DFT results

1. cubic Cd3Sb2 in Pn-3m: rVV10 (remark: doubtful: it includes the strain energy of another functional's geometry) heat of formation 0.2 eV/atom; vs experiment: Cd3Sb2 (phase not stated): formation enthalpy = -0.035 eV/atom (298 K)